Simulation summary

DFT (PBEsol) predicts that Li₂SiS₃ [Cc, no. 9] has an average distance d_avg from Li to the 4 nearest atoms of 2.446 angstrom.